{"compound": "clean Cu(111) vs. SiOCH modelled as methylated a-SiO2 with 2.8 Si-CH3/nm² and 1.4 OH/nm²", "system": "initial uptake of RuO4 after the inhibitor hexanethiol (100 Pa; a full layer wherever it stays), precursor supplied at 10 Pa", "method": "transition-state theory on optB88-vdW//r2SCAN+rVV10 (no better than guessing on published processes)", "remark": "r2SCAN+rVV10 missed its lab check on sticking probabilities; first steps on ideal surfaces, not a film's selectivity; one patch of a glass that a learned potential made; the slab may have a lower form; this approach missed its lab check on selectivity; uptake on Cu(111) is rough; uptake on SiOCH may be too low", "orders of magnitude by which uptake on Cu(111) is faster than on SiOCH at 150 °C": -5.0, "orders of magnitude by which uptake on Cu(111) is faster than on SiOCH at 250 °C": -3.9}